{"formula": "Ga3NiLa", "sg": "I4mm, #107", "xc": "DFT (r2SCAN)", "computed band gap [eV]": 0.00}
{"formula": "CrScI6", "sg": "R3, #146", "xc": "hybrid DFT (HSE06)", "computed band gap [eV]": 2.00}